Calculated properties

* MgO, iron at an interstitial site (Fe_i), 1 × 10^20 defects per cm^3, each with charge +3 and 5 unpaired electrons, no phonon scattering by free carriers: PBEsol (partly with r2SCAN force constants) + T-matrix and Boltzmann transport (remark: the same calculation in r2SCAN missed its lab check on dopants that give free carriers; the defect's scattering is probably a little low; leaves out scattering by the defect's spin or reorientation) κL at 200 K 38.2 W/m-K, κL at 400 K 23.9 W/m-K, κL at 600 K 17.2 W/m-K
* tetragonal MoSi2 in I4/mmm, No. 139, vacancy-assisted yttrium migration, Mo-site substitutional–vacancy pair, vacancy also on the Mo site: optB86b-vdW on r2SCAN geometries (remark: not checked against measurements; an upper bound; activation energies built on it missed their lab check) in-plane migration barrier, (001) plane 5.47 eV, upper bound on the migration barrier for three-dimensional diffusion 8.18 eV, maximum saddle-point energy of the dopant-moving jumps, with the lowest dopant–vacancy pair as zero 5.47 eV
* Al(C2H5)3F adsorbed on Al-terminated D023-ZrAl3(110): RPBE//rev-vdW-DF2 (remark: the same calculation in rev-vdW-DF2 missed its lab check) formation energy referenced to solid Al and gas-phase CH4, HF and H2 2.98 eV
* m-ZrO2, complex formed by a silicon atom occupying a zirconium lattice site and fluorine at an interstitial site (Si_Zr–F_i), q = -1, point group C1: RPBE at r2SCAN's lattice Si–F bond length at the defect 1.552 Å
* excess Ru atom in non-crystalline CaMgSi2O6, charge -1, Fermi level at the gap centre, ⟨lowest-energy site⟩ averaged over the simulation cells: r2SCAN+rVV10 on r2SCAN geometries (remark: not checked against measurements; a learned potential made the glass) solution energy referenced to bulk Ru 4.77 eV, incorporation energy relative to an isolated Ru atom -1.90 eV
* copper at the Σ5 [001](310) symmetrical tilt grain boundary in fcc iridium, solute in place of Ir, solute density per area 1.07 nm⁻²: LAK + Landauer transport (remark: the same calculation in r2SCAN missed its lab check on pure metals' clean boundaries; may not be converged) impurity-induced excess boundary resistance (resistance × area) -0.003 fΩ m², RA product 0.817 fΩ m², average reflection probability R 62.2 %, G/A (Landauer) 0.7615 ×10¹⁵ S/m²
* bare Si(111), with adatoms and rest atoms (2×2), O atom (bonded to C, and to Si of the surface) of intact adsorbed acetic acid, adsorbed at an areal density of 0.65/nm²: r2SCAN ΔSCF on r2SCAN+rVV10 geometries (remark: not checked against measurements; the real surface's full reconstruction is left out; at best metastable, as a reacted form is lower; a bond of the surface opens) O 1s binding energy minus that of O bonded to C in gaseous AcOH -2.02 eV, O 1s CLS in the initial-state approximation, relative to O bonded to C in isolated AcOH molecules 1.12 eV, screening contribution to the O 1s binding energy shift with respect to O bound to C in gaseous AcOH -3.14 eV
* amorphous indium-gallium oxide (1:2 In:Ga), In atom (neighbours O at 2.03, 2.06, 2.16, 2.22 and 2.25 Å; nearest metal Ga at 3.04 Å; 7.1 Å from the defect) at an O vacancy holding one H (charge 0; as H on metal; the missing O was bonded to 2 In and 2 Ga; nearest metals Ga at 1.7 Å, Ga at 2.3 Å, In at 2.4 Å, In at 2.6 Å and Ga at 3.6 Å): DFT-r2SCAN (remark: not checked against measurements; a learned potential made the glass; it may ionize in a larger cell; this method's Ga and In couplings were 30 to 70% too small in two measured radicals; the isotropic part lacks core polarization; this form is never the stable one in HSE06) ¹¹⁵In Fermi contact hyperfine coupling 175 MHz, ¹¹⁵In hyperfine coupling tensor principal component (smallest in magnitude) 169 MHz, intermediate-magnitude principal value of the ¹¹⁵In hyperfine tensor 170 MHz, ¹¹⁵In hyperfine coupling tensor principal component (largest in magnitude) 187 MHz
* rutile GeO2, gold at an interstitial site (Au_i), at the global minimum of its migration energy profile: DFT-r2SCAN (remark: not checked against measurements) relaxation volume for q = +1, EF at the VBM 25.4 Å3, relaxation volume of the defect with charge +1, electron chemical potential at the CBM 33.6 Å3
* gas-phase dissociation V(NtBu)Cl3 → V(NtBu)Cl2 + Cl: B2GP-PLYP-D3(BJ)//ωB97X-D3(BJ) (remark: not checked against measurements; the double hybrid and the other functionals disagree; spin-contaminated) bond cleavage energy at 0 K 4.82 eV
* diamond(111) with one H per top-layer C atom, reaction C-H* + ZnEt2 → C-ZnEt* + C2H6 (ligand exchange on a hydrogen-ended surface), 0.88 nm² surface cell: ωB97M-V//r2SCAN+rVV10 with a CCSD(T) cluster correction (remark: not checked against measurements) pre-reaction adsorption energy, negative when bound -0.58 eV, reaction energy ΔE, separated reactants → separated products -0.25 eV, energy of reaction from isolated reactants to adsorbed products, before any product desorbs -0.56 eV, desorption energy of the volatile product 0.31 eV
* surface reaction Ir(CH2CHCH2)(CO)3(ads) + H(ads) → Ir(CO)3(ads) + CH3CHCH2(ads) on Si-terminated IrSi(011) (lattice parameters b < a < c): harmonic transition-state theory on optB88-vdW//rev-vdW-DF2 (remark: the same calculation in rev-vdW-DF2 missed its lab check on barriers; a lower path, on which other bonds change too, may exist; a much lower path may exist) lg(kf/s⁻¹) at 200 °C, site-normalised, unit coverages 2.8, lg(kf/s⁻¹) at 300 °C, site-normalised, unit coverages 5.0, lg(kf/s⁻¹) at 400 °C, site-normalised, unit coverages 6.5, log10 of the site-normalized backward rate constant in s⁻¹ at unit coverages, 300 °C -1.8
* reaction Ni(tmeda)Cl2* + Al(CH3)3* → Ni(tmeda)Cl* + Al(CH3)3Cl* on Ni(111), tmeda: tetramethylethylenediamine: harmonic transition-state theory on r2SCAN+rVV10//rev-vdW-DF2 (remark: the same calculation in rev-vdW-DF2 missed its lab check on barriers; a bond is so stretched that an adsorbate may be little more than its pieces; the path may rise further; only an estimate, as no saddle converged) log10 of the site-normalized backward rate constant in s⁻¹ at unit coverages, 300 °C 5.3
* NH2O⁻ attack on the germanium model cluster GeH(GeH3)2-H in water with cleavage of the Ge–H bond, associative attack at 1 molar etchant, with 3 more water molecules included explicitly: LC-ωPBE-D3(BJ)/SMD//B3LYP-D4 (remark: this method missed its lab check; ωB97M-V's barriers for Ge and SiGe are far above those from measured etch rates) effective activation Gibbs energy at 25 °C (maximum rise above the lowest preceding minimum, reactants included) 125.3 kJ/mol, common logarithm of the transition-state theory (TST) rate per bond per second in 1 molar etchant at 25 °C -9.2
* amorphous indium-gallium oxide (3:1 In:Ga), O atom (bonded to 3 In and 1 Ga; 2.70 Å from the defect) at interstitial H (charge -1; as a hydroxyl; nearest metals In at 2.4 Å, In at 2.6 Å, In at 2.8 Å, In at 2.8 Å and In at 3.5 Å): DFT-r2SCAN (remark: such values missed their lab check; a learned potential made the glass; it may ionize in a larger cell; metals trap two of the electrons, and in HSE06 such forms are almost never as stable as charge +1; includes a lasting rearrangement of the glass) C_Q (e²qQ/h) of ¹⁷O 2.92 MHz, asymmetry parameter of the nuclear quadrupole interaction 0.47
* alpha-GeTe in R3m, O on Te's site: r2SCAN+rVV10 O–Ge nearest-neighbour bond length for charge -3 1.90 Å, displacement of O from the lattice site in charge state -3 1.16 Å, O–Ge nearest-neighbour bond length for charge -4 1.93 Å, displacement of O from the lattice site in charge state -4 1.34 Å
* amorphous indium-gallium oxide (2:1 In:Ga), O atom (neighbours Ga at 1.84 Å (which has 4 O), In at 2.14 Å (5 O), In at 2.15 Å (6 O)), defect-free, melt-quenched sample 6, broadened by 1 eV, energy scale aligned to the experimental peak of ZnO: r2SCAN with a full core hole (remark: such values missed their lab check; a learned potential made the glass) rising-edge energy at 0.25 Mb in the O K-edge absorption spectrum 531.77 eV, O K-edge XAS intensity-weighted average energy (IWAE, 528–548 eV) 538.50 eV, O K-edge XAS peak position (1st of 4 peaks) 533.4 eV, O K-edge absorption peak energy (2nd of 4 peaks) 536.8 eV, O K-edge XAS peak energy E_peak (3rd of 4) 540.9 eV, O K-edge XANES peak energy (peak 4 of 4) 544.4 eV
* orthorhombic CaNiIn4 in Cmcm, No. 63: r2SCAN + Boltzmann transport (remark: this method missed its lab check) phonon-limited electron mean free path at 295 K along the a axis, calculated as ρλ divided by the phonon-limited resistivity 12.9 nm, phonon-limited electron mean free path at 295 K along the b axis, calculated as ρλ divided by the phonon-limited resistivity 10.4 nm, electron mean free path λ along c at 295 K, from the ρλ product and the phonon-limited resistivity 11.0 nm, electron mean free path along [100], weighted by contribution to the current, at 295 K 13.6 nm, b-axis electron mean free path at 295 K (current-weighted average) 11.2 nm, c-axis electron mean free path at 295 K (current-weighted average) 12.1 nm
* amorphous In-Ga-Zn oxide (In:Ga:Zn = 3:2:1), O atom (bonded to 2 In and 1 Ga; 3.03 Å from the defect) at an O vacancy (charge +2; the missing O was bonded to 4 In; nearest metals In at 2.4 Å, In at 2.4 Å, In at 2.6 Å, In at 2.7 Å and Ga at 3.3 Å): DFT-r2SCAN (remark: such values missed their lab check; a learned potential made the glass; includes a lasting rearrangement of the glass) C_Q (e²qQ/h) of ¹⁷O 5.18 MHz, asymmetry parameter of the nuclear quadrupole interaction 0.36
* a-SiO2 (1 OH per 6 Si, Si36O75H6 supercell), reaction Si-OH + CH3OH → Si-OCH3 + H2O of one molecule with one Si-OH bond, one representative site: d(Si–O) = 1.61 Å, ∠Si–O–H = 123°, attacked Si neighbors 4 O, leaving O neighbors 1 H + 1 Si: r2SCAN on r2SCAN+rVV10 geometries (remark: not checked against measurements; the glass is a bond-switching model; other bonds change too) energy of the molecular precursor state relative to the gas-phase molecule plus the empty glass -0.36 eV
* Mg-Si co-doped h-BN-like Al0.75Sc0.25N (8.33% Mg, 8.33% Si of cation sites), constrained to be planar, cell and ions relaxed to zero stress, single Al28Sc12Si4Mg4N48 SQS cell: DFT (LDA) (remark: not checked against measurements) total energy difference with respect to the wurtzite phase 74.9 meV per formula unit
* β-Si3N4(10-10) (bare starting surface) after loss of 4.5 N/nm² and uptake of 3 Br per N lost, 1.32 nm² surface cell: r2SCAN+rVV10 (remark: a rebuilt layer, which a real surface needn't reach) Bader charge state (average net charge) of newly added Br attached to 1 Si -0.71 e, mean Br-Si bond length for added Br bonded to 1 Si 2.200 Å
* protonolysis reaction Ta(NH2)I4(g) + NH3(g) → Ta(NH2)2I3(g) + HI(g): ωB97M-V//ωB97X-D3(BJ) (remark: this method missed its lab check on activation energies) TS enthalpy at 298 K relative to separated reactants (singlet pathway, step 1 of 2) 2.6 kJ/mol
* (La, Al) co-substituted perovskite BaTiO3 (4 La on Ba sites and 4 Al on Ti sites per 8 formula units), one SQS realization, stress-free, space group Cc, pseudocubic lattice axes a ≤ b ≤ c, monodomain at 0 K, mechanically clamped: r2SCAN+rVV10 with PBEsol's Born charges and ε∞ (remark: this method missed its lab check) isotropic average of the static dielectric tensor 62.7, static dielectric constant ε0 in the a direction 53.6, zero-frequency dielectric constant for E ∥ b 53.6, c-axis static dielectric constant 80.9